DFT results

crystal  symmetry  case  method  remark  result
Al3Ir  P63/mmc  free-standing 3.1 nm thick (0001) film, 24 atomic layers, both faces Al-terminated and cut 1.32 Å above the next Al/Ir layer  RPBE on rescaled r2SCAN geometries  not checked against measurements  per-atom excess energy E_exc vs. bulk (0 K) 0.080 eV per atom; surface excess energy based on nominal area at 0 K 1.27 J/m2
HfAl3  I4/mmm  freestanding 0.66 nm (001) film, D0₂₂ structure, 3 atomic layers, Al-terminated on both faces  r2SCAN  not checked against measurements  E − E_bulk per atom (0 K, μ of excess atoms set to that of metallic Al) 0.422 eV per atom; excess energy normalised by nominal surface area (T = 0 K, extra atoms referred to aluminum metal) 1.32 J/m2